Relaxed structures from a DFT study of S on O's site next to a vacancy of Zn in ZnO (P63mc)

They can include metastable forms and reference structures, such as a clean host or a free molecule. Learned potentials proposed many of the starting structures, and made any amorphous part.

A periodic cell (O149SZn149), relaxed in r2SCAN:
299
Lattice="16.1778 0 0 -8.0889 14.0103 0 0 0 15.6339" pbc="T T T"
S 1.617 0.1 0.05
Zn 6.502 1.861 0.015
Zn 9.706 1.867 0.003
Zn 12.91 1.861 0.015
Zn -1.596 4.612 0.013
Zn 1.617 4.608 0.038
Zn 4.831 4.612 0.013
Zn 8.087 4.652 0.003
Zn 11.325 4.652 0.003
Zn 0.006 7.446 -0.001
Zn 3.228 7.446 -0.001
Zn 0.024 13.072 0.001
Zn 3.211 13.072 0.001
Zn -0.039 1.766 0.137
Zn 3.273 1.766 0.137
O -6.472 13.406 1.652
O 6.494 1.889 1.994
O 9.706 1.879 1.982
O 12.918 1.889 1.994
O -1.634 4.697 1.99
O 1.617 4.687 2.015
O 4.869 4.697 1.99
O 8.093 4.678 1.982
O 11.319 4.678 1.982
O -3.247 7.484 1.978
O -0.004 7.48 1.98
O 3.238 7.48 1.98
O 6.481 7.484 1.978
O 9.706 7.475 1.971
O -4.876 10.308 1.96
O -1.625 10.286 1.959
O 1.617 10.277 1.972
O 4.859 10.286 1.959
O 8.111 10.308 1.96
O -3.213 13.134 1.961
O 0.008 13.087 1.983
O 3.226 13.087 1.983
O 6.447 13.134 1.961
O -0.057 1.946 2.111
O 3.291 1.946 2.111
Zn -4.84 12.194 2.428
Zn 8.074 12.194 2.428
Zn 8.101 0.938 2.615
Zn 11.311 0.938 2.615
Zn 9.706 3.743 2.613
Zn 6.479 3.754 2.62
Zn 12.933 3.754 2.62
Zn 8.092 6.544 2.605
Zn 11.32 6.545 2.605
Zn -1.628 6.566 2.612
Zn 1.617 6.567 2.617
Zn 4.863 6.566 2.612
Zn 9.706 9.342 2.579
Zn -3.249 9.362 2.572
Zn -0.008 9.353 2.59
Zn 3.243 9.353 2.59
Zn 6.483 9.362 2.572
Zn 1.617 12.139 2.606
Zn -1.615 12.15 2.581
Zn 4.849 12.15 2.581
Zn 4.898 0.96 2.655
Zn 14.514 0.96 2.655
Zn 1.617 1.161 2.727
Zn -0.023 3.821 2.673
Zn 3.258 3.821 2.673
O -4.891 12.194 4.433
O 8.126 12.194 4.433
O 8.09 0.94 4.592
O 11.322 0.94 4.592
O 1.617 0.976 4.65
O 4.858 0.954 4.627
O 14.554 0.954 4.627
O 6.473 3.75 4.599
O 9.706 3.743 4.592
O 12.94 3.75 4.599
O -0.004 3.771 4.646
O 3.238 3.771 4.646
O 8.091 6.549 4.583
O 11.322 6.549 4.583
O -1.624 6.557 4.59
O 1.617 6.558 4.596
O 4.858 6.557 4.59
O -0.002 9.349 4.572
O 3.237 9.349 4.572
O -3.243 9.363 4.555
O 6.478 9.363 4.554
O 9.706 9.355 4.556
O 1.617 12.146 4.585
O -1.627 12.151 4.563
O 4.862 12.151 4.563
Zn -4.86 10.326 5.13
Zn 8.095 10.326 5.13
Zn 6.487 1.884 5.23
Zn 9.706 1.875 5.219
Zn 12.925 1.884 5.23
Zn -1.638 4.7 5.241
Zn 4.873 4.7 5.241
Zn 8.094 4.685 5.219
Zn 11.319 4.685 5.219
Zn -3.246 7.5 5.201
Zn -0.004 7.489 5.218
Zn 3.239 7.489 5.218
Zn 6.48 7.5 5.201
Zn 9.706 7.493 5.2
Zn -1.621 10.283 5.19
Zn 1.617 10.276 5.204
Zn 4.855 10.283 5.19
Zn -6.472 13.094 5.193
Zn -3.26 13.072 5.162
Zn -0.006 13.077 5.204
Zn 3.241 13.077 5.203
Zn 6.494 13.072 5.162
Zn -0.024 1.903 5.262
Zn 3.258 1.903 5.262
Zn 1.617 4.705 5.257
O -4.854 10.288 7.115
O 8.089 10.288 7.115
O -3.241 13.072 7.143
O 6.475 13.072 7.143
O 0.002 1.871 7.239
O 3.233 1.871 7.239
O 6.477 1.873 7.205
O 9.706 1.87 7.195
O 12.935 1.873 7.205
O -1.624 4.677 7.216
O 1.617 4.68 7.23
O 4.859 4.677 7.216
O 8.089 4.673 7.196
O 11.323 4.673 7.196
O -3.238 7.478 7.179
O -0.001 7.474 7.197
O 3.236 7.474 7.197
O 6.472 7.478 7.179
O 9.706 7.478 7.176
O -1.619 10.274 7.168
O 1.617 10.271 7.183
O 4.853 10.274 7.168
O -6.472 13.083 7.168
O -0.002 13.075 7.181
O 3.236 13.075 7.181
Zn 1.617 0.928 7.85
Zn 4.866 0.918 7.805
Zn 8.094 0.928 7.82
Zn 11.319 0.928 7.82
Zn 14.546 0.918 7.805
Zn 6.476 3.74 7.836
Zn 9.706 3.738 7.823
Zn 12.936 3.74 7.836
Zn -0.006 3.752 7.841
Zn 3.24 3.752 7.841
Zn 8.09 6.546 7.812
Zn 11.322 6.546 7.812
Zn -1.624 6.552 7.828
Zn 1.617 6.554 7.842
Zn 4.859 6.552 7.828
Zn -0.005 9.346 7.816
Zn 3.239 9.346 7.815
Zn -3.248 9.352 7.786
Zn 6.482 9.352 7.786
Zn 9.706 9.357 7.765
Zn -4.847 12.136 7.782
Zn -1.624 12.141 7.797
Zn 1.617 12.14 7.808
Zn 4.858 12.141 7.797
Zn 8.081 12.136 7.782
O 9.706 9.336 9.743
O 4.865 0.915 9.785
O 8.091 0.923 9.795
O 11.321 0.923 9.795
O 14.547 0.915 9.785
O 0.001 3.733 9.822
O 3.234 3.733 9.822
O 6.467 3.729 9.812
O 9.706 3.73 9.799
O 12.945 3.729 9.812
O -1.616 6.529 9.806
O 1.617 6.526 9.819
O 4.85 6.529 9.806
O 8.087 6.533 9.788
O 11.326 6.533 9.788
O -3.233 9.329 9.762
O -0.001 9.33 9.792
O 3.236 9.33 9.792
O 6.467 9.329 9.762
O -4.836 12.116 9.75
O -1.618 12.13 9.772
O 1.617 12.131 9.784
O 4.853 12.13 9.772
O 8.071 12.116 9.75
O 1.617 0.907 9.859
Zn -0.041 1.867 10.393
Zn 3.275 1.867 10.393
Zn 6.479 1.856 10.427
Zn 9.706 1.86 10.425
Zn 12.933 1.856 10.427
Zn -1.622 4.668 10.448
Zn 4.857 4.669 10.448
Zn 8.09 4.668 10.426
Zn 11.322 4.668 10.426
Zn -3.237 7.471 10.42
Zn -0.002 7.469 10.436
Zn 3.236 7.469 10.436
Zn 6.471 7.471 10.42
Zn 9.706 7.475 10.404
Zn -4.852 10.25 10.406
Zn 8.087 10.25 10.406
Zn -1.624 10.265 10.415
Zn 1.617 10.266 10.421
Zn 4.858 10.265 10.415
Zn -6.472 12.985 10.359
Zn -3.234 13.054 10.421
Zn -0.002 13.06 10.416
Zn 3.237 13.06 10.416
Zn 6.468 13.054 10.421
Zn 1.617 4.665 10.461
O 0 1.829 12.415
O 3.234 1.829 12.415
O 6.468 1.853 12.403
O 9.706 1.856 12.4
O 12.944 1.853 12.403
O -1.599 4.634 12.427
O 1.617 4.627 12.442
O 4.833 4.634 12.427
O 8.084 4.653 12.402
O 11.328 4.653 12.402
O -3.226 7.447 12.394
O 0.005 7.449 12.413
O 3.229 7.449 12.413
O 6.461 7.447 12.394
O 9.706 7.446 12.38
O -4.855 10.235 12.365
O 8.089 10.235 12.365
O -1.621 10.256 12.39
O 1.617 10.256 12.397
O 4.856 10.256 12.39
O -6.472 12.979 12.351
O -3.241 13.065 12.381
O -0.002 13.061 12.389
O 3.237 13.061 12.389
O 6.476 13.065 12.381
Zn 1.617 0.84 12.608
Zn 8.091 0.914 13.025
Zn 11.321 0.914 13.025
Zn 6.473 3.718 13.037
Zn 9.706 3.724 13.028
Zn 12.939 3.718 13.037
Zn -1.616 6.516 13.036
Zn 1.617 6.512 13.047
Zn 4.851 6.516 13.036
Zn 8.087 6.527 13.021
Zn 11.325 6.527 13.021
Zn -3.243 9.325 13.034
Zn -0.004 9.327 13.029
Zn 3.239 9.327 13.029
Zn 6.478 9.325 13.034
Zn 9.706 9.321 13.012
Zn -1.628 12.127 13.027
Zn 1.617 12.128 13.021
Zn 4.863 12.127 13.027
Zn 4.873 0.897 13.052
Zn 14.539 0.897 13.052
Zn 0.002 3.696 13.079
Zn 3.232 3.696 13.079
Zn -4.852 12.099 13.094
Zn 8.086 12.099 13.094
O 4.894 0.94 15.02
O 8.103 0.928 15.003
O 11.309 0.928 15.003
O 14.518 0.94 15.02
O 6.468 3.724 15.014
O 9.706 3.728 15.006
O 12.944 3.724 15.014
O -1.59 6.472 15.013
O 1.617 6.47 15.027
O 4.825 6.472 15.013
O 8.082 6.507 14.999
O 11.33 6.507 14.999
O -3.2 9.251 15.002
O 0.005 9.308 15.006
O 3.229 9.308 15.006
O 6.434 9.251 15.002
O 9.706 9.276 14.987
O -4.61 11.969 14.963
O 7.844 11.969 14.963
O -1.551 12.125 14.996
O 1.617 12.121 14.996
O 4.786 12.125 14.996
O 0.02 3.607 15.061
O 3.215 3.607 15.061
Zn -3.215 7.409 15.631
Zn 6.449 7.409 15.631
Zn 9.706 7.428 15.624
Zn -4.852 10.214 15.595
Zn 8.086 10.214 15.595
Zn -1.629 10.261 15.603
Zn 1.617 10.257 15.623
Zn 4.864 10.261 15.603
Zn -3.205 13.057 15.594
Zn 6.439 13.057 15.594

A periodic cell (O149SZn149, charge -2), relaxed in r2SCAN:
299
Lattice="16.1778 0 0 -8.0889 14.0103 0 0 0 15.6339" pbc="T T T"
Zn -0.054 1.86 0.025
Zn 3.288 1.861 0.025
Zn 6.506 1.873 0.01
Zn 9.706 1.876 0.011
Zn 12.906 1.873 0.01
Zn -1.622 4.661 0.005
Zn 4.856 4.661 0.005
Zn 8.093 4.668 0.009
Zn 11.319 4.668 0.009
Zn -3.229 7.443 0.002
Zn 6.463 7.443 0.002
Zn 0.009 13.082 0.001
Zn 3.225 13.082 0.001
O -0.046 1.92 2.022
O 3.281 1.92 2.022
O 6.488 1.877 1.989
O 9.706 1.875 1.989
O 12.924 1.877 1.99
O -1.629 4.684 1.984
O 1.617 4.685 1.98
O 4.863 4.684 1.984
O 8.092 4.669 1.988
O 11.32 4.669 1.988
O -3.235 7.458 1.983
O -0.001 7.475 1.979
O 3.235 7.475 1.979
O 6.47 7.458 1.983
O 9.706 7.463 1.979
O -4.846 10.248 1.965
O 8.08 10.248 1.965
O -1.615 10.274 1.965
O 1.617 10.275 1.977
O 4.849 10.274 1.965
O -3.212 13.089 1.96
O 0.012 13.084 1.983
O 3.222 13.084 1.983
O 6.446 13.089 1.96
Zn 1.617 0.964 2.532
Zn -4.833 12.133 2.548
Zn 8.067 12.133 2.548
O -6.472 13.075 2.541
Zn 4.86 0.929 2.606
Zn 8.093 0.933 2.614
Zn 11.319 0.933 2.614
Zn 14.552 0.929 2.606
Zn 6.469 3.739 2.612
Zn 9.706 3.738 2.617
Zn 12.943 3.739 2.612
Zn -0.004 3.766 2.625
Zn 3.238 3.766 2.625
Zn -1.616 6.545 2.612
Zn 1.617 6.548 2.605
Zn 4.85 6.545 2.612
Zn 8.09 6.54 2.608
Zn 11.322 6.54 2.608
Zn -3.232 9.337 2.586
Zn -0.005 9.346 2.596
Zn 3.239 9.346 2.596
Zn 6.466 9.337 2.586
Zn 9.706 9.349 2.587
Zn -1.616 12.144 2.582
Zn 1.617 12.139 2.607
Zn 4.851 12.144 2.582
O 4.872 0.943 4.588
O 8.096 0.937 4.593
O 11.316 0.937 4.593
O 14.54 0.943 4.588
O 1.617 1.028 4.589
O 6.475 3.744 4.592
O 9.706 3.737 4.596
O 12.937 3.744 4.592
O -0.01 3.774 4.602
O 3.245 3.774 4.602
O -1.615 6.543 4.59
O 1.617 6.55 4.586
O 4.849 6.543 4.59
O 8.087 6.532 4.588
O 11.325 6.532 4.588
O -3.218 9.319 4.569
O 0.004 9.339 4.578
O 3.231 9.339 4.578
O 6.452 9.319 4.569
O 9.706 9.322 4.57
O -4.773 12.097 4.593
O -1.591 12.139 4.566
O 1.617 12.139 4.587
O 4.825 12.139 4.566
O 8.008 12.097 4.593
Zn -6.472 13.08 4.915
Zn -0.01 1.883 5.188
Zn 3.244 1.883 5.188
Zn 6.478 1.874 5.213
Zn 9.706 1.871 5.225
Zn 12.934 1.874 5.213
Zn -1.629 4.681 5.226
Zn 1.617 4.681 5.219
Zn 4.863 4.681 5.226
Zn 8.09 4.672 5.223
Zn 11.322 4.672 5.223
Zn -3.236 7.469 5.212
Zn 0 7.478 5.215
Zn 3.235 7.478 5.215
Zn 6.47 7.469 5.212
Zn 9.706 7.469 5.206
Zn -4.847 10.257 5.183
Zn -1.62 10.277 5.193
Zn 1.617 10.273 5.21
Zn 4.854 10.277 5.193
Zn 8.081 10.257 5.183
Zn -3.216 13.076 5.189
Zn 0.004 13.076 5.211
Zn 3.23 13.076 5.211
Zn 6.45 13.076 5.189
O -6.472 13.074 7.027
O -0.016 1.882 7.174
O 3.25 1.882 7.174
O 6.484 1.876 7.19
O 9.706 1.87 7.202
O 12.928 1.876 7.19
O -1.625 4.676 7.202
O 1.617 4.681 7.197
O 4.859 4.676 7.202
O 8.09 4.669 7.2
O 11.322 4.67 7.2
O -3.234 7.465 7.19
O 0 7.474 7.196
O 3.234 7.474 7.196
O 6.468 7.465 7.19
O 9.706 7.456 7.183
O -4.849 10.248 7.164
O 8.083 10.248 7.164
O -1.612 10.271 7.174
O 1.617 10.273 7.191
O 4.847 10.271 7.174
O -3.213 13.082 7.17
O 0.005 13.076 7.19
O 3.229 13.076 7.19
O 6.447 13.082 7.17
Zn 1.617 0.903 7.705
Zn -4.876 12.152 7.694
Zn 8.11 12.152 7.694
Zn 4.855 0.933 7.791
Zn 8.088 0.929 7.824
Zn 11.324 0.929 7.824
Zn 14.556 0.933 7.791
Zn 0.001 3.736 7.812
Zn 3.233 3.736 7.812
Zn 6.471 3.736 7.828
Zn 9.706 3.736 7.829
Zn 12.941 3.736 7.828
Zn -1.617 6.542 7.83
Zn 1.617 6.543 7.83
Zn 4.852 6.542 7.83
Zn 8.087 6.541 7.823
Zn 11.325 6.541 7.823
Zn -3.233 9.343 7.806
Zn -0.003 9.344 7.822
Zn 3.237 9.344 7.822
Zn 6.468 9.343 7.806
Zn 9.706 9.337 7.79
Zn -1.619 12.138 7.81
Zn 1.617 12.14 7.824
Zn 4.853 12.138 7.81
O 1.617 0.926 9.699
O -4.841 12.13 9.682
O 8.075 12.13 9.682
O 4.859 0.935 9.764
O 8.089 0.931 9.799
O 11.323 0.931 9.799
O 14.553 0.935 9.764
O 0.001 3.741 9.787
O 3.233 3.741 9.787
O 6.471 3.735 9.803
O 9.706 3.735 9.805
O 12.941 3.735 9.803
O -1.617 6.536 9.805
O 1.617 6.539 9.806
O 4.851 6.536 9.805
O 8.087 6.536 9.799
O 11.325 6.536 9.799
O -3.226 9.334 9.777
O 0 9.34 9.799
O 3.235 9.34 9.799
O 6.46 9.334 9.777
O 9.706 9.33 9.76
O -1.613 12.135 9.781
O 1.617 12.141 9.799
O 4.847 12.135 9.781
Zn -6.472 13.05 10.297
Zn 3.222 1.85 10.369
Zn 0.012 1.85 10.37
Zn 6.461 1.859 10.425
Zn 9.706 1.863 10.43
Zn 12.951 1.859 10.425
Zn -1.613 4.664 10.431
Zn 1.617 4.664 10.431
Zn 4.848 4.664 10.431
Zn 8.086 4.671 10.433
Zn 11.326 4.671 10.433
Zn -3.238 7.479 10.431
Zn -0.001 7.475 10.435
Zn 3.236 7.475 10.435
Zn 6.472 7.479 10.431
Zn 9.706 7.482 10.425
Zn -4.857 10.287 10.377
Zn -1.625 10.277 10.432
Zn 1.617 10.274 10.432
Zn 4.859 10.277 10.432
Zn 8.091 10.287 10.377
Zn -3.256 13.067 10.381
Zn -0.008 13.07 10.431
Zn 3.243 13.07 10.431
Zn 6.491 13.067 10.381
O -6.472 13.023 12.239
O 0.005 1.858 12.339
O 3.229 1.858 12.339
O -4.859 10.253 12.335
O 8.094 10.253 12.335
O -3.241 13.088 12.341
O 6.476 13.088 12.341
O 6.47 1.868 12.396
O 9.706 1.865 12.404
O 12.942 1.868 12.396
O -1.611 4.662 12.407
O 1.617 4.662 12.408
O 4.845 4.662 12.407
O 8.086 4.667 12.407
O 11.326 4.667 12.407
O -3.232 7.47 12.402
O 0.002 7.472 12.41
O 3.232 7.472 12.41
O 6.467 7.47 12.402
O 9.706 7.461 12.397
O -1.625 10.277 12.403
O 1.617 10.27 12.406
O 4.859 10.277 12.403
O -0.006 13.07 12.402
O 3.241 13.07 12.402
Zn 1.617 0.867 12.961
Zn 4.833 0.922 13.019
Zn 8.081 0.927 13.028
Zn 11.331 0.927 13.028
Zn 14.579 0.922 13.019
Zn 0.005 3.698 13.027
Zn 3.229 3.698 13.027
Zn 6.466 3.729 13.034
Zn 9.706 3.733 13.032
Zn 12.946 3.729 13.034
Zn -1.619 6.534 13.031
Zn 1.617 6.529 13.039
Zn 4.853 6.534 13.032
Zn 8.086 6.543 13.031
Zn 11.326 6.543 13.031
Zn -0.011 9.348 13.038
Zn 3.245 9.348 13.038
Zn -3.264 9.36 13.039
Zn 6.498 9.36 13.039
Zn 9.706 9.355 13.007
Zn 1.617 12.145 13.032
Zn -4.897 12.151 13.03
Zn -1.66 12.156 13.039
Zn 4.894 12.156 13.039
Zn 8.131 12.151 13.03
O -4.592 11.968 14.878
O 7.826 11.968 14.878
O 8.112 0.939 15.004
O 11.3 0.939 15.004
O 4.927 0.957 14.989
O 14.485 0.957 14.99
O -0.016 3.731 15.006
O 3.25 3.731 15.006
O 6.481 3.742 15.011
O 9.706 3.737 15.01
O 12.931 3.742 15.011
O -1.606 6.52 15.007
O 1.617 6.522 15.016
O 4.84 6.52 15.007
O 8.089 6.522 15.008
O 11.323 6.522 15.008
O -3.21 9.275 15.003
O -0.001 9.336 15.013
O 3.235 9.336 15.013
O 6.444 9.275 15.003
O 9.706 9.301 14.985
O 1.617 12.138 15.006
O -1.571 12.151 15.004
O 4.805 12.151 15.004
S 1.617 0.457 15.175
Zn 1.617 4.639 15.631
Zn 0 7.47 15.63
Zn 3.234 7.47 15.63
Zn 9.706 7.464 15.631
Zn -4.863 10.267 15.61
Zn -1.646 10.29 15.606
Zn 1.617 10.274 15.628
Zn 4.88 10.29 15.606
Zn 8.097 10.267 15.61
Zn -3.268 13.086 15.6
Zn 6.503 13.086 15.6
